{"formula": "palladium monosilicide", "sg": "Pnma", "case": "complex of one Si atom on an Pd site and one Pd vacancy", "xc": "r2SCAN + transition-state theory with r2SCAN vibrations", "remark": "this method missed its lab check on diffusion in compounds; a lower path may exist", "base-10 logarithm of the a-axis defect diffusivity in cm²/s at 300 °C": -20.3}
{"formula": "nickel monosilicide", "sg": "Pnma", "case": "vacancy on the Si sublattice (V_Si)", "xc": "PBEsol + transition-state theory with r2SCAN vibrations", "remark": "the same calculation in r2SCAN missed its lab check on diffusion in compounds", "log10 D_d ∥ b (defect diffusivity in cm²/s, T = 300 °C)": -10.6}
{"formula": "Ru2Si", "sg": "Pnma", "case": "paired Ru and Si vacancies", "xc": "r2SCAN + transition-state theory with r2SCAN vibrations", "remark": "this method missed its lab check on diffusion in compounds; its lowest form is 2 × Ru vacancy plus Ru on Si's site; a lower path may exist; uses lower magnetic states in which it wasn't relaxed", "base-10 logarithm of the a-axis defect diffusivity in cm²/s at 300 °C": -20.1}
{"formula": "Si adatom on the C40 TaSi2(11-20) slab ending in a mixed Si–Ta layer", "case": "unreconstructed surface, lowest-energy termination", "xc": "RPBE + transition-state theory with r2SCAN vibrations", "remark": "the same calculation in r2SCAN missed its lab check on pure metals' adatoms; this ideal face wouldn't be stable in equilibrium", "log10 of the defect diffusion coefficient in cm²/s at 300 °C perpendicular to [001]": -10.3}
{"formula": "copper dialuminide", "sg": "I4/mcm", "case": "Cu self-interstitial (Cu_i)", "xc": "RPBE + transition-state theory with r2SCAN vibrations", "remark": "the same calculation in r2SCAN missed its lab check on diffusion in compounds", "log10 D_d ∥ c (defect diffusivity in cm²/s, T = 300 °C)": -6.4}
{"formula": "Rh2Si", "sg": "Pnma", "case": "interstitial Rh", "xc": "r2SCAN + transition-state theory with r2SCAN vibrations", "remark": "this method missed its lab check on diffusion in compounds", "base-10 logarithm of the a-axis defect diffusivity in cm²/s at 300 °C": -6.8}
{"formula": "Si(ads) on the FeB-type HfSi(001) surface (Hf/Si termination)", "case": "unreconstructed surface, lowest-energy termination", "xc": "PBEsol + transition-state theory with r2SCAN vibrations", "remark": "the same calculation in r2SCAN missed its lab check on pure metals' adatoms; this ideal face wouldn't be stable in equilibrium", "decimal logarithm of the defect diffusivity in cm²/s for surface migration along [010] at 300 °C": -13.2}
{"formula": "atomic Ti adsorbed on the Si-terminated surface of (010)-oriented C49 TiSi2", "case": "unreconstructed surface, lowest-energy termination", "xc": "RPBE + transition-state theory with r2SCAN vibrations", "remark": "the same calculation in r2SCAN missed its lab check on pure metals' adatoms; its lowest form is Si vacancy plus Ti on Si's site plus 2 × Si adatom; a lower path may exist; this ideal face wouldn't be stable in equilibrium", "log10 of the defect diffusion coefficient in cm²/s at 300 °C perpendicular to [100]": -9.0, "common logarithm of the surface mass-transport product δD (cm³/s) across [100] in stoichiometric material at 100 °C": -31.7, "common logarithm of the surface mass-transport product δD (cm³/s) across [100] in stoichiometric material at 300 °C": -24.5, "common logarithm of the surface mass-transport product δD (cm³/s) across [100] in stoichiometric material at 400 °C": -22.5}
{"formula": "the Si adatom on Ni-terminated δ-Ni2Si(100)", "case": "ideal cut, lowest-energy termination", "xc": "r2SCAN + transition-state theory with r2SCAN vibrations", "remark": "this method missed its lab check on pure metals' adatoms", "log10 of the defect diffusion coefficient in cm²/s at 300 °C perpendicular to [010]": -8.7, "common logarithm of the surface mass-transport product δD (cm³/s) across [010] in stoichiometric material at 100 °C": -28.0, "common logarithm of the surface mass-transport product δD (cm³/s) across [010] in stoichiometric material at 300 °C": -21.5, "common logarithm of the surface mass-transport product δD (cm³/s) across [010] in stoichiometric material at 400 °C": -19.8}
{"formula": "homoepitaxial Ru adatom on hcp Ru(0001)", "case": "ideal bulk-truncated surface", "xc": "RPBE + transition-state theory with r2SCAN vibrations", "remark": "the same calculation in r2SCAN missed its lab check", "log10[D_defect (cm²/s)] at T = 300 °C": -7.4, "log10 of the surface mass-transport diffusion coefficient δD in cm³/s at 100 °C": -34.2, "log10 of the surface mass-transport diffusion coefficient δD in cm³/s at 300 °C": -25.8, "log10 of the surface mass-transport diffusion coefficient δD in cm³/s at 400 °C": -23.4}
{"formula": "pentatitanium trisilicide", "sg": "P6_3/mcm", "case": "vacancy on the Ti sublattice (V_Ti)", "xc": "r2SCAN + transition-state theory with r2SCAN vibrations", "remark": "this method missed its lab check on diffusion in compounds; uses lower magnetic states in which it wasn't relaxed", "log10 D_d ∥ c (defect diffusivity in cm²/s, T = 300 °C)": -16.4}
{"formula": "niobium disilicide", "sg": "P6_222", "case": "complex of one Nb atom on an Si site and one Si vacancy", "xc": "RPBE + transition-state theory with r2SCAN vibrations", "remark": "the same calculation in r2SCAN missed its lab check on diffusion in compounds", "log10 D_d ∥ c (defect diffusivity in cm²/s, T = 300 °C)": -16.1}